Simulation summary

| Formula | Space group | System | Method | Remark | Substitution energy E_sub [eV] |
|---|---|---|---|---|---|
| zincblende zinc sulfide | F-43m | Zn-site B, 1 in 27 | DFT-PBEsol | doubtful | 3.23 |
| Zr3Nb2MoN6 | P-6m2 | W substituting for Nb, 1 in 8 | DFT-PBEsol | - | 2.03 |
| rhombohedral Ga7Te10 | R32 | Ga-site Hg (site 1 of 3), 1 in 14 | DFT (LDA) | doubtful: it includes the strain energy of another functional's geometry | 0.84 |
| trigonal Cd5HgS2Te4 | P3m1 | Te-site Bi (site 4 of 4), 1 in 12 | DFT-HSE06 | doubtful: it includes the strain energy of another functional's geometry | 2.05 |
| orthorhombic InAl2BP4 | Amm2 | B-site Be, 1 in 4 | r2SCAN+D3(BJ)-ATM | - | -1.14 |
| ZrSiO4 | I41/amd | Li substituting for Si, 1 in 6 | PET-OMat-S (machine-learned potential) | - | 9.97 |
| SC16 gallium arsenide | - | Ga-site Pb, 1 in 16 | PET-OMat-S (machine-learned potential) | - | 0.93 |
| hexagonal Al3N2As | P6_3mc | Al-site Mg (next to 4 N), 1 in 24 | DFT-PBEsol | - | -0.86 |
| tetragonal Hf3TaMn4 | P4/mmm | Ta-site Nb, 1 in 4 | r2SCAN+rVV10 | - | 0.24 |
| monoclinic In4Ga3AlSb8 | Pm | Ga-site Si (site 1 of 3), 1 in 6 | DFT-r2SCAN | doubtful | 1.41 |
| orthorhombic HfZr2PtAu2Al3 | Amm2 | Au-site Cu, 1 in 8 | DFT-r2SCAN | - | 0.82 |
| orthorhombic Sr4Ti4O11 | Pmm2 | O-site P (site 1 of 5), 1 in 22 | DFT-PBEsol | doubtful | 5.54 |